rock-salt HfC (Fm-3m) by r2SCAN → formation energy -1.09 eV/atom; vs measured: formation enthalpy -230.3 kJ/mol (B1, 298 K)
SnHgI2 (P-3m1, no. 164) by r2SCAN+rVV10 → formation energy -0.12 eV/atom